| compound | system | method | remark | result |
|---|---|---|---|---|
| Er-doped tetragonal (P42/nmc) ZrO2 with Er on 6.25% of cation sites and compensating vacancies on 1.56% of O sites | clamped to the polar phase's (001) plane at +2% biaxial strain, in its own lowest orientation, one quasi-random Zr30Er2O63 cell | r2SCAN+rVV10 | this method missed its lab check; the tetragonal cell is distorted, and is tetragonal only on average | relative energy with respect to the ferroelectric Pca2_1 film 10.4 meV per formula unit |
| HNMe2 adsorbed on GaN(10-10), with one NH2 on each top Ga and one H on each top N | coverage 1.01 per nm², intact | r2SCAN+rVV10 | not checked against measurements | adsorbate binding energy Eb (more negative = stronger binding) -0.57 eV |
| borophosphosilicate glass with three B and two P to 14 Si (modelled as Si28B6P4O75) | reaction P=O + HCl → P(Cl)-OH of one molecule with one P=O bond, at one 1.45 Å bond picked for a low transition state, with the attacked P bonded to 4 O, and the double bond's O to 1 P | transition-state theory on r2SCAN+rVV10 | not checked against measurements; the glass is a bond-switching model; may be several orders of magnitude too high; the highest of 2 saddles; no tunnelling or back reaction | log10(k/s⁻¹) at 25 °C, with the molecule already next to the bond -6.2; log₁₀ of the pseudo-first-order rate constant per bond in s⁻¹, in equilibrium with gas at 1 bar and 25 °C -6.2 |
| low quartz (silica) | (Zr_Si + K_i) complex, charge +1, atom: Zr with 4 O at 1.93 to 1.96 Å, part of the defect | HSE06 ΔSCF on r2SCAN geometries | such values missed their lab check, which had only other elements | Zr 3d core-level shift with respect to Zr_Si in the 0 charge state 1.03 eV |
| AlAs (aluminum arsenide) | Ta_Al defect, charge +2, no free-carrier scattering, 1e20 defects/cm³ | HSE06 (partly with r2SCAN force constants) + T-matrix and Boltzmann transport | the same calculation in r2SCAN missed its lab check on dopants that give free carriers; from a small supercell, whose images affect the defect strongly | average mass-only phonon-defect scattering rate at 0.5 THz 0.074 ns⁻¹; average mass-only phonon-defect scattering rate at 1 THz 1.9 ns⁻¹; average mass-only phonon-defect scattering rate at 1.5 THz 28 ns⁻¹; average mass-only phonon-defect scattering rate at 2 THz 200 ns⁻¹; average mass-only phonon-defect scattering rate at 3 THz 45 ns⁻¹; average mass-only phonon-defect scattering rate at 4 THz 41 ns⁻¹ |
| polar orthorhombic (Pca21) HfO2 with Y on 6.25% of the cation sites and compensating vacancies on 1.56% of the O sites | clamped to the polar phase's (001) plane at -1% biaxial strain, in its own lowest orientation, one quasi-random Hf30Y2O63 cell | r2SCAN | not checked against measurements | minimum pseudocubic lattice parameter 4.995 Å; bpc (apc ≤ bpc ≤ cpc) 5.121 Å; longest pseudocubic lattice constant 5.208 Å |
| otherwise hydrogen-terminated Si(110) surface | band of the wag of BH2 bonded to two Ge (one mode per cell) at the reacting site after the step B2H6(g) → BH3* + BH3(g) (at two bonded surface atoms (bare Ge and bare Ge)), 1.3 nm² cell | PBEsol | not checked against measurements; the product may have lower forms; rough, from few k-points | absolute IR intensity A per cell (E ∥ surface, both directions summed) 130 km/mol |
| ZnO (zinc oxide) | Fe_i defect, charge +2, 4 unpaired electrons | PBEsol | - | nearest-neighbor Fe–O distance 1.85 Å; interatomic distance r(Fe–O) to the 2nd through 3rd closest O atoms 2.22 Å; Fe–O distance (4th to 5th nearest O atoms) 2.24 Å; nearest-neighbor Fe–Zn distance 2.42 Å; interatomic distance r(Fe–Zn) to the 2nd through 3rd closest Zn atoms 2.57 Å |